Simulation summary

crystal	space group	case	functional	remark	closest P-Pt contact [angstrom]	P offset from the closest perfect-lattice Pt position (a vacancy) [angstrom]
Pt (platinum)	Fm-3m	P bound to a monovacancy, P at a site neighboring 8 Pt	r2SCAN	run without spin, though r2SCAN would give the crystal moments	2.38	0.65